Task: estimate the HSE06 result for the H-decorated V_O near the interface of SiO2 on the polar faces of 4H-polytype SiC (3.1 Å into a-SiO2 from interface 1, SiO2/4H-SiC(0001) (Si face)) (remark: one site in one model; a metastable level; the passivant doesn't stay bonded at the defect; this method missed its lab check).
Answer: (+3/+2) charge transition level above the VBM of 4H-SiC 0.65 eV